DFT results

Compound & Space group & Case & Method & Remark & Result \\
\hline
4H-silicon carbide & - & chlorine incorporated on the carbon sublattice next to a carbon self-interstitial, C_h site, net magnetic moment 0 μB at q = +1 and 1 μB at q = 0, not the lowest-energy form but a metastable one at q = +1 & DFT-HSE06 & it has rearranged away from the named sites & ε(+1/0) − E$_v$ 2.34 eV; E$_c$ − ε(+1/0) 0.80 eV \\
Si vacancy defect near the (111) Si/Si$_3$N$_4$ interface & - & 4.6 Å into Si from interface 1, 4-fold Si-coordinated site & DFT-HSE06 & one site in one model; this method missed its lab check & isotropic Si-29 hyperfine coupling constant of the atom with the largest spin density, charge state +1 -163.0 MHz \\
reaction SiI$_3$OC(CH$_3$)(CHC(CH$_3$)(O))* → acac* + SiI$_3$* on Ni/Si-terminated NiSi(010) (axes b < a < c) & - & acac: acetylacetonate & harmonic transition-state theory on RPBE//rev-vdW-DF2 & an adsorbate has partly split; it probably has a faster way to split; may include a sideways shift of the top layer, which this method favours; only an estimate, as no saddle converged & log10 of the reverse rate constant in s⁻¹ at 300 °C, per site at unit coverages 0.2 \\
InGaZnO$_4$ (IGZO) & P2/m & aluminum incorporated on the gallium sublattice next to a gallium monovacancy, no cation disorder, net spin moment per supercell 1 μB in charge state 0 and 0 μB in charge state -1 & DFT-HSE06 & one charge is never the lowest (negative U) & ε(0/-1) − E$_v$ 1.87 eV; E$_c$ − ε(0/-1) 1.15 eV \\
2H-aluminum nitride & - & hafnium incorporated on the aluminum sublattice next to an aluminum monovacancy, charge -2, atom: N with 2 Al at 1.80 Å and 1 Hf at 1.93 Å, 1.9 Å from the defect & r²SCAN ΔSCF & such values missed their lab check & N 1s core-level shift relative to the perfect crystal -2.09 eV; N 1s BE shift due to initial-state effects, relative to the perfect lattice -1.81 eV; screening contribution to the N 1s binding-energy shift with respect to the pristine crystal -0.28 eV \\
the aqueous cleavage of the Si-N bond of Si(NH2)2-NH in the ring Si(NH2)2NH(SiH2NH)3 (a cluster model of silicon nitride) by H3PO4 & - & 3 further explicit waters, etchant at 1 mol/L, associative path & r²SCAN-D4/SMD//B3LYP-D4 & this method missed its lab check; ωB97M-V's Si-N barriers are far below those from measured etch rates & Gibbs free energy barrier at 25 °C (largest rise from the reactants or any preceding minimum) 36.3 kJ/mol; log10 of the per-bond transition state theory rate in s⁻¹ at 25 °C in 1 M etchant 6.4 \\
ZnTe & F-43m & Cd on Zn's site at the Zn core of the 30° Shockley partial, Burgers vector 1/6⟨112⟩, line along ⟨110⟩, glide plane (111), core structure: glide set, unreconstructed, one defect per 17.3 Å of line & HSE06 on r²SCAN geometries & the same calculation in r2SCAN missed its lab check in Si & E$_b$ to the dislocation (q = 0, E$_b$ > 0 attractive) 0.10 eV \\
Ge–O bond cleavage in Ge(OH)$_3$-OSiH$_3$ (a cluster model of SiGe oxide) by H$_3$PO$_4$ in aqueous solution & - & 2 added explicit waters, c(etchant) = 1 mol/L, along the associative path & B3LYP-D4/C-PCM & this method missed its lab check & free-energy increase ΔG at 25 °C between the two states identified by ωB97M-V as setting the barrier 35.3 kJ/mol \\
Si dangling bond back-bonded to three Si atoms near the HfO$_2$/Si(001) interface & - & 0.7 Å into the Si from interface 2, the lower (001) face of Si against HfO2, total charge 0, reaction: Si• + H2S → Si-SH + H & DFT-r2SCAN & one path at one site in one model; a route with other bond changes is lower; the released atom ends up bonded, not free; the reactants have a lower arrangement; not checked against measurements & activation energy of the forward reaction 0.19 eV \\
amorphous indium gallium zinc oxide with an atomic ratio of In:Ga:Zn = 1:1:4 & - & O atom (bonded to 1 Ga and 2 Zn at 1.84 to 2.00 Å), non-defective cell, melt-quench realization 6 & r²SCAN with semicore states & such values missed their lab check; a learned potential made the glass & C_Q (e²qQ/h) of ¹⁷O 4.97 MHz \\
amorphous indium gallium oxide with an atomic In:Ga ratio of 1:1 & - & In atom (with a share of the trapped electrons; neighbours O at 2.07, 2.18, 2.28 and 2.38 Å; nearest metal Ga at 2.72 Å; 1.48 Å from the defect) at an O vacancy holding one H (charge -1; as H on metal; the missing O was bonded to 1 In and 3 Ga; nearest metals In at 1.5 Å, Ga at 1.7 Å, Ga at 2.1 Å, Ga at 2.7 Å and Ga at 3.0 Å) & r²SCAN ΔSCF & not checked against measurements; a learned potential made the glass; metals trap two of the electrons, and in HSE06 such forms are almost never as stable as charge +1; includes a lasting rearrangement of the glass; without the cell's charged background, about 0.2 eV higher per unit of positive charge & E$_B$(In 3d) − ⟨E$_B$(In 3d, defect-free film)⟩ -0.62 eV \\
dissociation of adsorbed CHCHCCHCHCHO into adsorbed CHCHCCHCHCO and H on Rh(100) & - & - & harmonic transition-state theory on optB88-vdW//rev-vdW-DF2 & the same calculation in rev-vdW-DF2 missed its lab check on barriers & log₁₀ of the forward rate constant k$_f$ (s⁻¹) at 200 °C 11.4; log₁₀ of the forward rate constant k$_f$ (s⁻¹) at 300 °C 11.8; log₁₀ of the forward rate constant k$_f$ (s⁻¹) at 400 °C 12.0; log10 of the reverse rate constant in s⁻¹ at 300 °C, per site at unit coverages 7.0 \\
layered hexagonal (held flat) Al0.75Sc0.25N with compensating vacancies on 2.08% of the cation sites and compensating vacancies on 2.08% of the N sites & - & stress-free, one quasi-random Al35Sc12N47 cell & HSE06 on r²SCAN+rVV10 geometries & not checked against measurements & energy relative to the wurtzite phase 83.2 meV per formula unit \\
aminated monoclinic HfO$_2$(001) (bridging NH$_2$: 3.8 nm⁻², bridging OH: 3.8 nm⁻²) & - & Xe atom (no bond to the surface) of reacted XeF2 (split into Xe (with no bond to the surface) and 2 × F (on Hf)), at a coverage of 0.95/nm² & r²SCAN on r²SCAN+rVV10 geometries & the surface is metastable, as it has a lower form; other products may be lower & Q$_{Bader}$ of Xe (ground state) 0.01 e; net Bader charge of the core-ionized xenon atom, core-hole charge included 0.97 e; core-hole-induced increase in the adsorbate's Bader electron count (overestimates CT) 0.09 \\
a single Co adatom on bare β-Si3N4(0001) & - & - & rev-vdW-DF2 & the same calculation in r2SCAN+rVV10 missed its lab check on barriers; the adatom is metastable, as it's lower once it enters or rearranges the surface; the surface is metastable, as it has a lower form & E$_d$ (hopping, easiest direction) 1.479 eV \\
hexagonal La2O3 & P-3m1 & Hf on La's site next to a vacancy of La, charge -2, on the O site with 4 La at 2.37 to 2.45 Å, atom: O with 3 La at 2.29 to 2.32 Å, 2.5 Å from the defect & DFT-r2SCAN & - & QTAIM atomic charge of O in the ground state -1.34 e; Δq$_{Bader}$(O) relative to the pristine bulk 0.02 e \\